Relaxed structures from a DFT study of interstitial H near the interface of HfO2 on GaN(0001)

They can include metastable forms and reference structures, such as a clean host or a free molecule. Learned potentials proposed many of the starting structures, and made any amorphous part.

A periodic cell (Ga150H9Hf72N150O146, charge +1), relaxed in HSE06:
527
Lattice="11.037 11.47 0 -11.92 11.47 0 0.3635 -0.1144 23.3649" pbc="T T T"
N -2.527 2.602 0.085
N 2.568 3.977 0.116
N -6.59 6.388 0.127
N 4.893 6.386 0.123
N -1.227 7.873 0.104
N -10.484 10.253 0.117
N 0.996 10.253 0.12
N -5.2 11.893 0.089
N 6.28 11.893 0.085
N -2.968 14.071 0.089
N -6.142 14.848 0.085
N 5.337 14.852 0.082
N 2.126 15.447 0.119
N 1.394 18.495 0.149
N -1.669 19.341 0.098
N 0.572 1.59 0.191
N -0.502 4.723 0.153
N 1.838 7.024 0.151
N -4.48 8.637 0.214
N 7 8.635 0.209
N -7.314 9.346 0.224
N 4.168 9.345 0.219
N 0.131 13.059 0.192
N -0.942 16.192 0.154
N -3.469 5.639 0.276
N -2.148 10.926 0.338
N 9.331 10.926 0.332
N -3.91 17.106 0.274
N -8.253 12.449 0.37
N 3.227 12.449 0.369
Ga 4.373 4.57 0.722
Ga 0.557 8.429 0.706
Ga -2.661 9.077 0.728
Ga 3.93 16.041 0.724
Ga 0.112 19.899 0.705
Ga -3.1 20.547 0.725
Ga -0.745 2.91 0.821
Ga -3.93 3.788 0.778
Ga 1.261 5.261 0.802
Ga -1.643 6.108 0.827
Ga -5.639 10.08 0.848
Ga 5.842 10.078 0.844
Ga -8.683 10.597 0.77
Ga 2.8 10.597 0.767
Ga -3.436 12.316 0.789
Ga 8.045 12.315 0.787
Ga -1.185 14.381 0.825
Ga -4.372 15.258 0.782
Ga 0.819 16.731 0.805
Ga -2.085 17.578 0.827
Ga -4.848 6.86 0.947
Ga 3.558 7.609 0.894
Ga -6.529 13.097 0.874
Ga 4.952 13.098 0.87
Ga -9.673 13.671 0.901
Ga 1.806 13.671 0.902
Ga -5.287 18.33 0.948
Ga 3.11 19.078 0.899
Ga -11.814 11.387 0.99
Ga -0.335 11.387 0.991
N 4.444 4.575 2.722
N 0.514 8.393 2.713
N -2.597 9.136 2.731
N 4.002 16.045 2.723
N 0.071 19.862 2.709
N -3.037 20.605 2.725
N -0.801 3.002 2.792
N -3.903 3.814 2.754
N 1.357 5.316 2.765
N -1.701 6.101 2.784
N 3.58 7.621 2.821
N -5.654 9.977 2.801
N 5.828 9.976 2.798
N -8.75 10.667 2.763
N 2.733 10.668 2.761
N -3.453 12.234 2.756
N 8.028 12.232 2.753
N -6.541 13.012 2.807
N 4.939 13.012 2.803
N -9.651 13.728 2.836
N 1.828 13.728 2.837
N -1.242 14.473 2.794
N -4.345 15.286 2.756
N 0.915 16.787 2.767
N -2.142 17.571 2.781
N 3.135 19.091 2.825
N -4.815 6.855 2.851
N -0.374 11.416 2.888
N -5.254 18.326 2.851
N -0.816 22.885 2.886
Ga -2.577 2.534 3.407
Ga 2.697 4.059 3.403
Ga -0.393 4.798 3.407
Ga -3.461 5.586 3.423
Ga 4.89 6.334 3.428
Ga 1.8 7.103 3.394
Ga -1.253 7.895 3.378
Ga -4.352 8.665 3.406
Ga 7.132 8.665 3.41
Ga -7.423 9.419 3.404
Ga 4.06 9.418 3.402
Ga -10.498 10.138 3.425
Ga 0.985 10.143 3.419
Ga -2.169 10.916 3.406
Ga 9.309 10.911 3.41
Ga -5.209 11.745 3.428
Ga 6.272 11.743 3.426
Ga -8.311 12.449 3.407
Ga 3.17 12.45 3.405
Ga -3.018 14.007 3.409
Ga -6.123 14.806 3.394
Ga 5.355 14.805 3.392
Ga 2.254 15.53 3.403
Ga -0.836 16.272 3.412
Ga -3.899 17.058 3.428
Ga 4.445 17.804 3.428
Ga 1.353 18.575 3.4
Ga -1.696 19.364 3.382
Ga 0.505 1.746 3.462
Ga 0.064 13.22 3.463
N 5.364 14.779 5.349
N 0.499 1.758 5.404
N 2.706 4.064 5.366
N -0.385 4.813 5.375
N -3.47 5.59 5.378
N 4.913 6.352 5.376
N 1.818 7.108 5.361
N -1.261 7.886 5.36
N -4.352 8.646 5.367
N 7.133 8.647 5.368
N -7.432 9.404 5.364
N 4.049 9.404 5.362
N 0.958 10.164 5.376
N -2.153 10.931 5.365
N 9.325 10.924 5.366
N -5.217 11.709 5.373
N 6.262 11.708 5.369
N -8.317 12.459 5.36
N 3.163 12.46 5.358
N 0.057 13.232 5.405
N -3.02 13.998 5.376
N 8.458 13.996 5.374
N -6.115 14.78 5.351
N 2.264 15.534 5.364
N -0.829 16.287 5.377
N -3.906 17.062 5.381
N 4.469 17.823 5.377
N 1.371 18.58 5.365
N -1.704 19.354 5.354
N 0.513 21.626 5.38
Ga 2.277 2.267 5.979
Ga -0.819 3.036 6.025
Ga 4.476 4.571 5.99
Ga 1.378 5.33 6.003
Ga -1.701 6.094 5.987
Ga -4.802 6.868 6.001
Ga 6.681 6.87 6.004
Ga 3.588 7.627 5.993
Ga 0.509 8.386 5.991
Ga 8.893 9.148 6.019
Ga -2.595 9.158 5.992
Ga -5.674 9.922 5.995
Ga 5.812 9.919 5.997
Ga -8.758 10.674 5.993
Ga 2.729 10.676 5.99
Ga -0.382 11.438 5.989
Ga 11.094 11.432 5.992
Ga -3.458 12.212 6.009
Ga 8.022 12.205 6.009
Ga -6.548 12.983 5.967
Ga 4.933 12.98 5.965
Ga 1.837 13.739 5.978
Ga -1.261 14.513 6.029
Ga -4.346 15.276 5.994
Ga 7.132 15.271 5.991
Ga 4.033 16.04 5.987
Ga 0.934 16.801 6.005
Ga -2.14 17.575 6.008
Ga 3.138 19.097 5.994
Ga 0.052 19.85 6.014
N 2.279 2.27 7.927
N 4.486 4.57 7.935
N 5.804 9.91 7.948
N -8.763 10.676 7.942
N 2.721 10.677 7.94
N -0.386 11.453 7.949
N 11.093 11.451 7.947
N -6.537 12.964 7.909
N 4.944 12.963 7.907
N 1.837 13.738 7.925
N -4.337 15.268 7.948
N 7.142 15.268 7.947
N 4.045 16.04 7.932
N -0.812 3.042 8.005
N 1.374 5.335 7.981
N -1.707 6.098 7.962
N -4.803 6.872 7.971
N 6.676 6.872 7.967
N 3.582 7.626 7.959
N 0.499 8.391 7.957
N -2.602 9.171 7.966
N 8.891 9.154 7.978
N -5.678 9.91 7.951
N -3.455 12.195 7.968
N 8.024 12.191 7.964
N -1.252 14.517 8.005
N 0.937 16.801 7.974
N -2.145 17.571 7.973
N 3.135 19.095 7.959
N 0.043 19.851 7.974
Ga 2.727 4.046 8.544
Ga -1.288 7.904 8.499
Ga -8.302 12.469 8.532
Ga 3.179 12.473 8.53
Ga -6.115 14.743 8.532
Ga 5.36 14.742 8.527
Ga 2.284 15.518 8.541
Ga 0.534 1.744 8.586
Ga -0.39 4.833 8.621
Ga -3.481 5.589 8.576
Ga 4.909 6.353 8.59
Ga 1.83 7.122 8.595
Ga -4.363 8.659 8.616
Ga 7.126 8.659 8.63
Ga -7.441 9.407 8.587
Ga 4.048 9.409 8.591
Ga 0.948 10.193 8.55
Ga -2.127 10.939 8.622
Ga 9.352 10.925 8.634
Ga -5.233 11.688 8.578
Ga 6.249 11.683 8.581
Ga 0.09 13.225 8.587
Ga -3.03 13.978 8.577
Ga 8.446 13.968 8.577
Ga -0.827 16.318 8.634
Ga -3.918 17.064 8.581
Ga 4.456 17.822 8.587
Ga 1.374 18.589 8.602
Ga -1.726 19.35 8.641
Ga 0.497 21.65 8.558
H -0.51 6.948 10.243
N 2.758 4.035 10.482
N -3.529 5.567 10.535
N -1.126 7.725 10.519
N -7.448 9.411 10.545
N 4.03 9.414 10.549
N 0.948 10.228 10.49
N -5.219 11.665 10.526
N 6.257 11.668 10.528
N -8.277 12.475 10.457
N 3.199 12.484 10.454
N 8.447 13.947 10.549
N -6.106 14.718 10.459
N 5.358 14.718 10.453
N 2.317 15.506 10.479
N -3.94 17.05 10.532
N 0.494 21.663 10.493
N 0.567 1.759 10.561
N 4.884 6.348 10.557
N 1.805 7.12 10.589
N -4.345 8.664 10.585
N 7.115 8.671 10.584
N -2.097 10.903 10.604
N 9.377 10.933 10.6
N 0.117 13.233 10.562
N -3.027 13.942 10.552
N -0.818 16.324 10.647
N 4.43 17.824 10.555
N 1.354 18.585 10.586
N -1.734 19.347 10.6
N -0.39 4.857 10.663
Ga 2.369 2.261 11.123
Ga -0.806 3.004 11.066
Ga 4.526 4.523 11.118
Ga -4.835 6.881 11.147
Ga 6.672 6.888 11.144
Ga -8.776 10.716 11.079
Ga 2.729 10.734 11.087
Ga 1.924 13.739 11.124
Ga -1.248 14.5 11.07
Ga -4.373 15.249 11.052
Ga 7.084 15.22 11.052
Ga 4.076 15.994 11.119
Ga 1.023 16.749 11.131
Ga 0.024 19.916 11.115
Ga 1.475 5.274 11.15
Ga 3.585 7.649 11.192
Ga 0.573 8.516 11.163
Ga 11.138 11.443 11.248
Ga -3.485 12.144 11.166
Ga 7.998 12.131 11.168
Ga -6.528 12.958 11.161
Ga 4.95 12.955 11.155
Ga 3.116 19.123 11.19
Ga 8.878 9.155 11.335
Ga -5.726 9.947 11.266
Ga 5.776 9.934 11.268
Ga -0.334 11.463 11.261
Ga -2.219 17.589 11.295
Ga -1.868 5.983 11.394
Ga -2.67 9.208 11.35
H -2.366 9.012 12.843
O -0.886 2.795 12.917
H 8.853 9.25 12.89
O -8.976 11.023 12.861
O 2.498 11.025 12.868
O -1.328 14.248 12.916
O -4.408 15.137 12.92
O 7.083 15.149 12.92
O -7.127 15.691 12.943
O 4.364 15.698 12.943
O 1.62 16.739 12.942
O 2.499 2.385 13.014
O 2.055 5.272 12.953
O -5.068 6.893 12.984
O 6.403 6.888 12.984
O 0.629 8.633 13.011
O -6.554 12.73 12.961
O 4.914 12.746 12.954
O 2.052 13.861 13.017
O 0.194 20.094 12.987
O 0.333 0.085 13.116
O -2.266 6.234 13.12
O 3.389 7.862 13.073
O -5.818 9.909 13.118
O 5.646 9.917 13.127
O -0.115 11.552 13.125
O -3.598 12.049 13.088
O 7.86 12.084 13.092
O -2.657 17.705 13.069
O 2.955 19.332 13.072
Hf 1.542 7.045 13.912
Hf -3.109 13.929 13.901
Hf 8.378 13.934 13.913
Hf 1.094 18.516 13.891
Hf 0.695 1.932 13.982
Hf 0.251 13.407 13.989
Hf -5.032 5.096 14.093
Hf -5.484 16.563 14.085
Hf -6.339 8.035 14.185
Hf 5.143 8.037 14.185
Hf -8.009 12.295 14.166
Hf 3.476 12.301 14.168
Hf 3.35 4.341 14.347
Hf -10.254 10.199 14.329
Hf 2.904 15.816 14.335
Hf 1.234 10.212 14.36
O 4.705 6.033 14.613
Hf -4.608 11.093 14.643
Hf 6.883 11.081 14.625
O 4.272 17.503 14.613
O -0.043 5.995 14.693
O -0.476 17.457 14.686
O -4.657 9.011 14.977
O 6.813 9.005 14.986
O -2.934 15.558 15.046
Hf -2.486 17.656 15.005
O -2.503 4.095 15.065
Hf -2.046 6.185 15.066
O -10.05 12.278 15.147
O 1.43 12.274 15.146
O 1.485 3.42 15.185
O -8.404 10.458 15.166
O 3.087 10.466 15.174
O 1.04 14.885 15.199
O -1.017 1.834 15.358
O 2.42 5.916 15.429
O -1.464 13.307 15.363
O 1.981 17.383 15.419
O 1.456 8.29 15.485
O 5.131 11.862 15.543
O -4.191 13.163 15.489
O 7.309 13.175 15.515
O -7.953 14 15.453
O 3.529 14.004 15.451
O 1.009 19.756 15.469
O -4.047 6.301 15.575
O -6.367 11.857 15.551
O -4.483 17.752 15.556
O -0.155 10.161 15.811
O -5.906 15.556 15.771
O 5.588 15.558 15.777
O -0.594 21.631 15.794
O -2.94 10.736 15.875
O 8.545 10.733 15.866
O -7.19 8.38 16.103
O 4.285 8.387 16.11
O -2.229 19.411 16.221
Hf 0.704 4.944 16.333
O -1.796 7.941 16.251
Hf 0.26 16.425 16.33
Hf -3.652 8.866 16.672
Hf 7.846 8.869 16.664
Hf 10.285 11.649 16.676
Hf -1.204 11.654 16.684
Hf -5.912 13.693 16.701
Hf 5.577 13.694 16.704
Hf -2.105 3.134 16.913
O -1.49 5.257 16.875
Hf -7.3 10.384 16.86
Hf 4.201 10.396 16.861
Hf -2.538 14.619 16.899
O -1.935 16.74 16.853
Hf 2.985 7.13 17.011
Hf -9.395 13.682 17.049
Hf 2.09 13.691 17.05
Hf 2.543 18.592 17.004
O -5.253 10.172 17.136
O 6.238 10.169 17.142
Hf 0.003 8.59 17.198
Hf -0.44 20.054 17.166
O 4.655 5.865 17.316
O 4.212 17.327 17.315
O 2.437 4.344 17.356
Hf -4.805 5.461 17.424
O 1.993 15.82 17.36
Hf -5.24 16.929 17.412
O 0.735 6.593 17.501
O 0.403 12.692 17.546
O 0.307 18.075 17.493
O 0.851 1.196 17.555
O -0.088 3.586 17.596
O -4.376 14.919 17.561
O 7.1 14.922 17.585
O -0.542 15.097 17.63
O -8.369 11.989 17.713
O 3.11 11.991 17.712
O -4.581 7.504 17.901
O 6.921 7.497 17.886
O 2.054 8.894 17.877
O 1.633 20.372 17.855
O -2.112 12.92 18.034
O 9.366 12.905 18.036
O -7.494 14.296 18.102
O 3.99 14.3 18.103
O -0.854 10.21 18.195
O -1.29 21.665 18.183
O 5.672 12.385 18.347
O -5.802 12.393 18.352
O -3.288 9.577 18.676
O 8.199 9.574 18.672
Hf 3.832 4.733 18.802
O -3.057 5.819 18.825
O 4.421 9.844 18.85
Hf 3.386 16.202 18.808
O -3.508 17.261 18.823
Hf -1.091 5.64 18.875
O -7.057 9.844 18.852
Hf -1.543 17.084 18.866
O 3.071 6.717 19.075
O -0.989 7.664 19.122
O 2.632 18.189 19.071
O -1.467 19.11 19.114
Hf 0.055 2.26 19.195
Hf -5.105 10.572 19.169
Hf 6.381 10.565 19.171
Hf -0.388 13.735 19.2
O -6.05 16.311 19.242
O 2.13 2.738 19.327
O 1.695 14.207 19.328
O 5.426 16.321 19.252
O -1.395 3.73 19.635
Hf -7.583 12.621 19.621
Hf 3.898 12.621 19.62
Hf -3.597 7.596 19.726
Hf -8.624 8.918 19.718
Hf 2.858 8.921 19.728
O -1.85 15.186 19.652
Hf -4.017 19.057 19.712
Hf 9.652 10.475 19.948
Hf -1.834 10.479 19.957
O -0.07 0.56 20.308
O -0.512 12.033 20.31
O -5.051 8.921 20.448
O 6.436 8.909 20.435
O -9.138 10.699 20.37
O 2.34 10.702 20.374
O -3.559 11.636 20.435
O 7.922 11.633 20.431
O -6.202 11.533 20.741
O 5.28 11.532 20.739
O -6.368 13.974 20.697
O 5.116 13.973 20.695
O 1.367 5.118 20.777
O 0.929 16.585 20.77
O 1.363 7.895 20.867
O 0.915 19.358 20.853
O 3.91 4.7 20.955
O -2.437 8.731 20.985
O 3.469 16.172 20.961
O -2.876 20.203 20.985
O -1.404 5.903 21.068
O -7.48 7.922 21.134
O 4.006 7.919 21.134
O -1.85 17.365 21.07
O -4.599 6.462 21.189
Hf -5.759 15.876 21.153
Hf 5.718 15.875 21.161
O -5.032 17.927 21.181
O -0.761 21.333 21.247
O 0.194 2.847 21.291
Hf -0.63 7.836 21.302
O -0.326 9.871 21.26
O -8.965 12.948 21.326
O 2.516 12.949 21.329
O -0.242 14.318 21.295
O -3.987 14.879 21.282
O 7.497 14.884 21.277
Hf -1.077 19.297 21.295
Hf 2.14 3.341 21.44
Hf 2.645 6.436 21.444
Hf 1.701 14.812 21.442
Hf 2.2 17.908 21.443
Hf -4.823 12.81 21.501
Hf 6.661 12.807 21.497
Hf -10.476 11.407 21.617
Hf 1.002 11.415 21.62
Hf -1.478 3.926 21.673
Hf -1.922 15.392 21.682
Hf -5.708 8.028 22.079
Hf 5.784 8.021 22.07
H -3.651 17.228 22.65
H -3.208 5.761 22.651
H -1.675 10.809 22.694
H 9.803 10.809 22.689
H -7.944 12.439 22.719
H 3.535 12.441 22.718
